DFT results

When Ru₁₂AlGa₂ intermetallic (I4/m) is calculated with r2SCAN meta-GGA, the formation energy per atom is -0.02 eV/atom.
We ran DFT (PBEsol) on ordered Ba₀.₅Sr₀.₅Cd₁.₅Hg₀.₅ (R3m) and found that its formation energy per atom is -0.34 eV/atom.
When Ni₂CuIn₂ intermetallic (P3m1) is calculated with SevenNet-0 (machine-learned potential), the formation energy per atom is -0.09 eV/atom.
We ran DFT (PBEsol) on ScPd₅Zn₄ intermetallic (P4/mmm) and found that its formation energy per atom is -0.63 eV/atom.
When Pt₆CuAgZn intermetallic (Fmm2) is calculated with MACE-MPA-0 (machine-learned potential), the formation energy per atom is -0.15 eV/atom.
We ran HSE06 hybrid DFT on VCl₂I (Cmcm) (remark: doubtful: it includes the strain energy of another functional's geometry) and found that its formation energy per atom is -1.40 eV/atom.
When CuSn2 (Fm-3m) is calculated with DFT-LDA (remark: doubtful: it includes the strain energy of another functional's geometry), the formation energy per atom is 0.01 eV/atom.
When La4Pt3AuGe8 (Cm) is calculated with r2SCAN meta-GGA, the formation energy per atom is -0.95 eV/atom.